{"formula": "Ir(111), with a quarter layer of O in fcc hollows (2×2)", "case": "C atom (bonded to H, 2 C and Ir, and to Ir of the surface) of intact adsorbed (1,5-cyclooctadiene)(ethylcyclopentadienyl)iridium, coverage 0.98 per nm²", "xc": "r2SCAN+rVV10", "bond length d(C-H) [angstrom]": 1.19, "bonded C–C distance [angstrom]": 1.48, "bond length d(C-Ir) [angstrom]": 2.24, "d(C–Ir_surf) [angstrom]": 2.13, "height relative to the topmost heavy atom of the surface before adsorption [angstrom]": 1.0}
{"formula": "α-quartz SiO2(10-10) (vicinal silanol density 7.6 nm⁻²)", "case": "C atom (in C2H6In; bonded to 3 H and In; one of 2 alike) of the adsorbed product of the step O-H* + InMe3 → O-InMe2* + CH4, surface coverage 0.76 nm⁻²", "xc": "r2SCAN+rVV10", "remark": "the product may have lower forms", "bond length d(C-H) [angstrom]": 1.09, "bond length d(C-In) [angstrom]": 2.14, "height relative to the topmost heavy atom of the surface before adsorption [angstrom]": 2.1}